Crystal, Symmetry, Case, Method, Remark, Result
pristine Mo(110), -, "reaction Ru(EtCp)2 → Ru(EtCp)* + EtCp* (Ru(EtCp)2 = bis(ethylcyclopentadienyl)ruthenium) at a full inhibitor layer of acetic acid (bound by AcOH → C2H3O* + O* + ½ H2; 3.9 per nm²), 1.54 nm² surface unit cell, gas-phase pressure of 10 Pa", transition-state theory on rev-vdW-DF2//r2SCAN+rVV10, "not checked against measurements; a product has no bond to the surface, and might desorb; from a constrained structure, not a true saddle; its electronic state is in doubt; the product can fall back, so it assumes a further step that takes 1 s; the top may be a constrained point on the way into the layer; with estimated vibrations", "log10 of the net rate per site in s⁻¹ at 150 °C, ignoring competing reactions -20.5; log10 of the net rate per site in s⁻¹ at 250 °C, ignoring competing reactions -17.0; log10 of the net rate per site in s⁻¹ at 350 °C, ignoring competing reactions -16.1"
amorphous SiO2 with 4.1 OH/nm², -, "triisobutylaluminium adsorbed, 1.45 nm² surface unit cell, gas-phase pressure of 10 Pa", transition-state theory on rev-vdW-DF2//r2SCAN+rVV10, not checked against measurements; one patch of a glass that a learned potential made; the slab has a lower form, "log10 θ_eq of the intact molecule at 250 °C, neglecting reactions -3.5"
regular bond between two silicon atoms near the Si(001)/Si4O5N2 interface, -, "0.1 Å into the amorphous Si4O5N2 from interface 2, total charge 0, reaction: among the atoms of Si-Si + H2O, a step that breaks Si-Si and O-H and forms Si-H, Si-O and Si-H", r2SCAN+rVV10 + transition-state theory with a kT/h prefactor, one path at one site in one model; a more direct path may be much lower; not checked against measurements, "log10 of the ZPE-corrected forward rate constant in s⁻¹ at 125 °C -10.4; log10 of the ZPE-corrected forward rate constant in s⁻¹ at 400 °C -0.6; log10 of the backward rate constant in s⁻¹, including ZPE correction, at 125 °C 6.2; log10 of the backward rate constant in s⁻¹, including ZPE correction, at 400 °C 9.1"
"freestanding ZrO2 membrane with (001) faces and 6 cation layers, derived from the tetragonal P42/nmc polymorph", -, "both surfaces with 1 × (2 F in place of one O) per 26 Å² cell each, indexed to a 3.6 Å × 3.6 Å × 5.2 Å cell", HSE06 on r2SCAN+rVV10 geometries, "not checked against measurements; the film left that phase as it relaxed, and what it became depends on the search", "excess energy normalised to surface area, averaged over both sides, taking the crystal and free HF and H2O at 0 K as zero -0.243 J/m2; E_rel w.r.t. bulk monoclinic P21/c, HF(g) and H2O(g) at 0 K 30.0 meV per cation; reaction energy relative to the bare film per O replaced by 2 F, consuming HF and releasing H2O (negative if favorable) -2.445 eV; magnitude of the vacuum-level offset between the two faces 0.00 eV"
isolated Al atom dissolved in a-SiOₓ of composition x = 1.75, -, "q = +1, midgap Fermi level, mean over the most stable site in each supercell", r2SCAN+rVV10 on r2SCAN geometries, not checked against measurements; the glass is a bond-switching model, solution energy relative to bulk Al 1.50 eV; solution energy with a gas-phase Al atom as reference -2.24 eV
gas-phase dissociation Zn(OH)(Me-amd) → Zn(OH) + Me-amd, -, "Me-amd: N,N'-dimethylacetamidinato", PBE0-D3(BJ)//ωB97X-D3(BJ), not checked against measurements, ΔE_diss(0 K) 3.50 eV
the second transition state in the aqueous cleavage of the Ge-N bond of Ge(OH)3-NHGe(OH)3 (a cluster model of the oxidised surface of a nitride of Ge) by acid hydrolysis with H3O⁺, -, "3 further explicit waters, etchant at 1 mol/L, associative path; at this point: Ge-N breaks and H transfer", B3LYP-D4/C-PCM, -, d(Ge–N) for the bond to the leaving group 2.936 angstrom; absolute value of the imaginary frequency 73 cm-1
pristine W(110), -, "reaction SiMe2(nOct)(NMe2) → C12H28NSi* + H* (by C-H scission; SiMe2(nOct)(NMe2) = (dimethylamino)dimethyl(octyl)silane), surface cell area 1.48 nm²", RPBE//r2SCAN+rVV10, r2SCAN+rVV10 missed its lab check on barriers; crowded by its periodic images, E_a from the adsorbed state 0.53 eV; transition-state energy relative to the separated reactants 1.47 eV
gaseous AlH2(OiPr), -, name: dihydrido(isopropoxo)aluminium, ωB97M-V//ωB97X-D3(BJ), not checked against measurements, vertical ionisation energy (VIE) 10.32 eV; first adiabatic ionization energy 9.44 eV; EA_ad 0.03 eV; VDE of the anion 0.82 eV
amorphous InGaZnO4 with 6.9 OH/nm², -, "reaction O-H* + HfCl4 → O-HfCl3* + HCl (first ligand exchange), 1.16 nm² supercell", RPBE//r2SCAN+rVV10, r2SCAN+rVV10 missed its lab check on barriers; one patch of a glass that a learned potential made, "transition-state energy relative to the separated reactants 0.07 eV; E_b,rev referenced to the adsorbed products 0.23 eV"
"isolated Ru_ad on Ir(111) (biaxial tension, ε = 1.5%)", -, -, PBEsol, not checked against measurements; functionals disagree on its spin, hopping diffusion barrier E_hop along the lowest-barrier direction 0.500 eV
the reaction Cu(P(CH3)3)(acac)* → Cu(P(CH3)3)* + acac* on Al-terminated θ-CuAl2(001), -, acac: acetylacetonate, harmonic transition-state theory on RPBE//rev-vdW-DF2, "the surface itself rearranges; the barrier may be too low, as DFT didn't follow the whole path", "lg(k_rev/s⁻¹) at 300 °C, site-normalised, unit coverages 4.0"
fluorite-type cobalt disilicide, Fm-3m, "vacancy-assisted diffusion of substitutional W on Co sites, path: the lowest for long-range travel", RPBE, not checked against measurements, "ΔP_min, lowest principal value of the transition-state elastic dipole tensor less the orientational average of the ground-state one (P > 0 for expansion) -1.6 eV; intermediate principal value of the saddle-point elastic dipole tensor relative to the orientation-averaged ground state (positive = expansive) 7.6 eV; max. principal value of the migration dipole tensor, transition state minus orientational average of the ground state (> 0 for expansion) 11.7 eV"
gas-phase dissociative electron attachment e⁻ + GeCl3(NEt2) → GeCl3⁻ + NEt2, -, -, B2GP-PLYP-D3(BJ)//ωB97X-D3(BJ), not checked against measurements, "E_th (thermochemical, 0 K) -0.66 eV"
β-ZrF4(-111), -, "top Zr atom (originally bonded to 6 F) carrying 2 HCOO (the surface has 2 F fewer), 1.80 nm² cell", r2SCAN+rVV10, -, "q_Bader(Zr) 2.83 e; summed ligand Bader charge -1.27 e; outward movement of the Zr atom 0.15 angstrom; bond length from the Zr atom to its nearest bonded surface atom 2.07 angstrom; N_b(Zr–surface), remaining 4"
wz-Al0.83Sc0.17N with a cation-site Ga concentration of 16.7%, -, "0 GPa, Al32Sc8Ga8N48 quasirandom supercell, single configuration", r2SCAN+rVV10, -, crystal volume per cation-sublattice site 22.22 Å³; lattice constant ratio (c/a) 1.583; mean wurtzite internal parameter u 0.3849